Computed values

threefold-coordinated C atom with one dangling bond and three Si neighbours, near the interface between SiO₂ and the polar (0001) and (000-1) faces of 4H-SiC (model no. 4), 0.7 Å into the 4H-SiC from interface 2, the C face, (000-1), of 4H-SiC against SiO2, total charge 0, reaction: C• + H2 → C-H + H by HSE06 (remark: one path at one site in one model; this method missed its lab check) → ΔEIS vs. DB⁰ + H₂(g) 0.08 eV, ETS − E(DB⁰) − E(H₂, gas) 0.48 eV, relative energy of the final state (zero: separated neutral dangling bond and H₂ gas molecule) 0.14 eV, ΔE(∞), reactants and products each at infinite separation 0.08 eV
O_2Ge≡Si• center near the SiO₂/Ge(001) interface, 1.1 Å into the amorphous SiO2 from interface 2, total charge 0, reaction: Si• + H2 → Si-H + H by r2SCAN+rVV10 (remark: one path at one site in one model; the bonds that change differ from those named; the released atom ends up bonded, not free; an end point may not be fully relaxed; the path dips below its start; the same calculation in HSE06 missed its lab check) → ΔEIS vs. DB⁰ + H₂(g) -0.71 eV
two-Si-backed N dangling-bond trap near Si₃N₄ on polar-face GaN, 3.3 Å into the amorphous Si3N4 from interface 1, the Ga face, (0001), of GaN against Si3N4, total charge 0, reaction: N• + H2 → N-H + H by LC-ωPBE (remark: one path at one site in one model; not checked against measurements) → ΔEIS vs. DB⁰ + H₂(g) 0.49 eV, ETS − E(DB⁰) − E(H₂, gas) 0.82 eV, relative energy of the final state (zero: separated neutral dangling bond and H₂ gas molecule) -0.21 eV, ΔE(∞), reactants and products each at infinite separation -0.40 eV
threefold-coordinated Ga atom with one dangling bond and three As neighbours, near the interface between Al₂O₃ and In₀.₅Ga₀.₅As(110), 1.2 Å into the In0.5Ga0.5As from interface 1, the upper (110) face of In0.5Ga0.5As against Al2O3, total charge 0, reaction: Ga• + H2 → Ga-H + H by r2SCAN+rVV10 (remark: one path at one site in one model; the released atom ends up bonded, not free; not checked against measurements) → ΔEIS vs. DB⁰ + H₂(g) 0.10 eV, ETS − E(DB⁰) − E(H₂, gas) 0.69 eV